DFT results

DFT-PBEsol predicts that tetragonal FeIr$_{4}$In$_{3}$ [#123] has a total magnetic moment per atom of 0.5 Bohr magnetons per atom.
DFT-r2SCAN predicts that triclinic Ni$_{6}$Cu$_{2}$Sn$_{4}$BiSb [#1] (on the lattice of Ni6Au2Sn4BiSb) has an electronic density of states near the Fermi level (within about 0.4 eV) of 0.472 states/eV per atom.